## cubic In₂O₃ (space group Ia-3) in which Ti replaces 1.56% of the In atoms (4.8×10²⁰ cm⁻³), neutral dopant in a periodic supercell, site coordinated by 6 O, undoped r2SCAN lattice parameters, site symmetry 2, without SOC
TASK on r²SCAN geometries results
remark: not checked against measurements; another form is close in energy, and other methods may prefer it
first moment of the lowest Ti d conduction-band level above the VBM: 4.03 eV
bottom of the lowest-lying titanium d band within the conduction band, with respect to the VBM: 3.84 eV
upper edge of the lowest Ti d-derived band in the conduction band, above the VBM: 4.36 eV
filling of the lowest titanium d level in the conduction band: 0.0 %
Ti-projected weight of the lowest Ti d state in the conduction band: 75 %